Simulation summary

Q: What does r2SCAN give for cleavage fracture on a (0001) plane decorated with Mo_Ru substitutional defects in hexagonal Ru (elemental ruthenium) (P6$_3$/mmc) (1 Mo per 4 primitive in-plane unit cells (planar density 3.95 × 10¹⁴ cm⁻²), electrically neutral cell, fracture plane between layers initially 2.13 Å apart)?
A: The unrelaxed E$_{sep}$ (opening δ = 0.25 Å) is 0.472 J/m2, the unrelaxed E$_{sep}$ (opening δ = 0.45 Å) is 1.199 J/m2, the unrelaxed E$_{sep}$ (opening δ = 0.54 Å) is 1.552 J/m2, the unrelaxed E$_{sep}$ (opening δ = 0.65 Å) is 1.982 J/m2, the unrelaxed E$_{sep}$ (opening δ = 0.9 Å) is 2.904 J/m2 and the unrelaxed E$_{sep}$ (opening δ = 1.4 Å) is 4.314 J/m2.

Q: What does r2SCAN give for cleavage along a (10$\bar{1}$0) plane decorated with H interstitials in hexagonal GaN (gallium mononitride) (P6$_3$mc) (wurtzite, 6.04 H atoms/nm² (1 per primitive surface cell), charge-neutral supercell, cleaved across an interlayer spacing of 1.84 Å, both faces terminated by Ga and N)?
A: The rigid separation energy in the large-separation limit is 1.672 J/m2.

Task: estimate the r2SCAN result for cleavage through a sheet of Nb on Mo sites in the (100) plane of Mo (Im-3m) (2.52 Nb per nm² or 1 per 4 primitive cells of the plane, neutral cell, cut between atomic planes 1.58 Å apart) (remark: may be of another magnetic state; r2SCAN probably overstates the clean faces' magnetism).
Answer: unrelaxed E$_{sep}$ (opening δ = 0.25 Å) 0.426 J/m2, unrelaxed E$_{sep}$ (opening δ = 0.45 Å) 1.157 J/m2, unrelaxed E$_{sep}$ (opening δ = 0.65 Å) 1.992 J/m2, unrelaxed E$_{sep}$ (opening δ = 0.9 Å) 3.024 J/m2, unrelaxed E$_{sep}$ (opening δ = 1.4 Å) 4.718 J/m2 and unrelaxed E$_{sep}$ (opening δ = 2.2 Å) 6.289 J/m2

Task: estimate the r2SCAN result for cleavage fracture on a (100) plane decorated with F_N substitutional defects in cubic TiN (titanium(III) nitride) (Fm$\bar{3}$m) (areal density of F 2.79 per nm² (1 every 4 planar primitive cells), neutral cell, cut across a 2.12 Å interlayer gap, mixed Ti/N termination on each face).
Answer: unrelaxed E$_{sep}$ (opening δ = 0.25 Å) 0.433 J/m2, unrelaxed E$_{sep}$ (opening δ = 0.38 Å) 0.804 J/m2, unrelaxed E$_{sep}$ (opening δ = 0.45 Å) 1.009 J/m2, unrelaxed E$_{sep}$ (opening δ = 0.65 Å) 1.554 J/m2, unrelaxed E$_{sep}$ (opening δ = 0.9 Å) 2.078 J/m2 and unrelaxed E$_{sep}$ (opening δ = 1.4 Å) 2.686 J/m2

Q: What does r2SCAN give for decohesion between adjacent (0001) planes in rhombohedral InGaZnO$_4$ (indium gallium zinc oxide) (R3m) (cation-ordered R3m, 1.96 Å plane separation at the cut, O outermost on one face and Ga with O on the other) (remark: may depend on the slab's thickness)?
A: The rigid separation energy in the large-separation limit is 4.363 J/m2.